crystal & symmetry & case & method & frequency below which heat is carried (50%) [cm-1] & frequency below which heat is carried (90%) [cm-1] \\
\hline
SrZnMn(PO4)2 & P-1 & at 300 K & r2SCAN+U & 51 & 136 \\
CuBO₂ & I4̄2d, No. 122 & T = 600 K & r2SCAN & 305 & 740 \\